Simulation summary

Al5 Pd1 Y1 [P4/mmm, tetragonal] by SCAN+rVV10 -> density of states within about 0.4 eV of the Fermi level 0.300 states/eV per atom
Cu2 Nb1 [P63/mmc, hexagonal], neutral copper vacancy defect (Vac_Cu) (site 2 of 2), 36-atom cell by r2SCAN+SOC -> density of states within about 0.4 eV of the Fermi level 1.080 states/eV per atom
YCu3Ga2 [Cmmm], neutral Ga vacancy, 36-atom cell by BEEF-vdW -> density of states within about 0.4 eV of the Fermi level 0.411 states/eV per atom
Sc4Ti4Si3Ge [I4mm] by WC -> density of states within about 0.4 eV of the Fermi level 0.922 states/eV per atom
C5 V2 Zr3 [C2/m, monoclinic] by optB88-vdW -> density of states within about 0.4 eV of the Fermi level 0.427 states/eV per atom
C1 Si1 Ta1 V1 [P-3m1, trigonal], oxygen at the carbon position (O_C) (next to 6 V), 1 in 8 by AM05 -> density of states within about 0.4 eV of the Fermi level 0.479 states/eV per atom
Co4Ni4CuRu5 [Pm] by DFT-HSE06 -> density of states within about 0.4 eV of the Fermi level 0.426 states/eV per atom, spin polarisation near the Fermi level -15.80 %, largest spin moment on one atom 2.244 μB
As1 C2 In1 Ta4 [P-6m2, hexagonal], neutral indium antisite on the arsenic site (In_As), 32-atom cell by HSEsol -> density of states within about 0.4 eV of the Fermi level 0.297 states/eV per atom
trichromium dicarbide (Cr3C2) [Cmcm, orthorhombic], indium at the chromium position (In_Cr) (site 1 of 2), 1 in 18 by DFT-PBEsol -> density of states within about 0.4 eV of the Fermi level 0.733 states/eV per atom
Mg5MnPt6 [Immm], neutral Pt-on-Mg antisite (site 3 of 3), 24-atom cell by DFT-PBEsol -> density of states within about 0.4 eV of the Fermi level 0.337 states/eV per atom, spin polarisation near the Fermi level 9.09 %, net spin moment of the cell 8.815 μB, largest spin moment on one atom 3.821 μB
Al1 Cu1 Pt2 [P4/mmm, tetragonal], silicon at the aluminum position (Si_Al), 25% Si by optB88-vdW -> density of states within about 0.4 eV of the Fermi level 0.224 states/eV per atom
Ta4AlC3 MAX phase, germanium at the carbon position (Ge_C) (site 1 of 2), 4.17% Ge by r2SCAN+SOC -> density of states within about 0.4 eV of the Fermi level 0.306 states/eV per atom
MoSi2-type Au2Al, antimony at the aluminum position (Sb_Al), 1 in 9 by v2-sregTM -> density of states within about 0.4 eV of the Fermi level 0.273 states/eV per atom
C1 N2 Zr8 [C2/m, monoclinic] by vdW-DF2 -> density of states within about 0.4 eV of the Fermi level 0.704 states/eV per atom
ordered W0.2Mo0.8Ge2 [Fmmm, orthorhombic], bismuth at the germanium position (Bi_Ge) (next to 5 Ge, 2 Mo and 3 W), 1 in 30 by r2SCAN+SOC -> density of states within about 0.4 eV of the Fermi level 0.224 states/eV per atom
Ca1 La27 Zr4 [Pm-3m, cubic] by DFT-HSE06 -> density of states within about 0.4 eV of the Fermi level 1.227 states/eV per atom